Computed values

## single V atom on freestanding 1H-TaS2 monolayer with one S vacancy in the top S layer, where it lands from above
rev-vdW-DF2 results
Bader effective charge of V, positive for electron loss: 0.68 e
Hirshfeld moment on V: 1.15 Bohr magnetons
total magnetic moment: 1.05 Bohr magnetons
minimum V–S distance: 2.29 Å
minimum V–Ta distance: 2.61 Å